First-principles data

V4Mo3 (R-3m) by MACE-MPA-0 (machine-learned potential) => lowest zone-centre optic mode frequency (negative when imaginary) 168.4 cm⁻¹
cubic MnRuNiAl (F-43m), uniaxial [001] strain of +1.5% by HSE06 => lowest zone-centre optic mode frequency (negative when imaginary) 198.7 cm⁻¹
rock salt titanium carbide (Fm-3m), uniaxial [110] strain of +0.5% by GFN1-xTB (tight binding) => lowest zone-centre optic mode frequency (negative when imaginary) 372.2 cm⁻¹
trigonal Ga3AlN3As (P3m1) by r2SCAN => lowest zone-centre optic mode frequency (negative when imaginary) 64.17 cm⁻¹
trigonal MgCd2S3 (P-3m1), (0001) biaxial strain, ε = +4.5% by r2SCAN => lowest zone-centre optic mode frequency (negative when imaginary) 70.99 cm⁻¹, average high-frequency dielectric constant 6.773, static refractive index n(0) averaged over directions 2.602
PbSi3CGe3 (Pmm2), +3.6% biaxial strain in the (100) plane by HSE06 => lowest zone-centre optic mode frequency (negative when imaginary) 80.18 cm⁻¹
tetragonal ZrAu2 (I4/mmm) by MACE-MPA-0 (machine-learned potential) => lowest zone-centre optic mode frequency (negative when imaginary) 90.12 cm⁻¹
monoclinic Sc4NbTe4 (C2/m), in the unit cell of Sc4SbTe4 by r2SCAN => lowest zone-centre optic mode frequency (negative when imaginary) 41.80 cm⁻¹
Zr8In (I4/mmm), on the lattice of Ti8In by PBEsol => lowest zone-centre optic mode frequency (negative when imaginary) 88.50 cm⁻¹
orthorhombic NbVB2 (Amm2) by MACE-MPA-0 (machine-learned potential) => lowest zone-centre optic mode frequency (negative when imaginary) 216.5 cm⁻¹
BaSrHf3O8 (Cm) by HSE06 => lowest zone-centre optic mode frequency (negative when imaginary) 87.23 cm⁻¹
rhombohedral Ba2LaRuO6 (R-3), uniaxial [11-20] strain of -1% by PET-OMat-S (machine-learned potential) (remark: not the ground state) => lowest zone-centre optic mode frequency (negative when imaginary) 42.38 cm⁻¹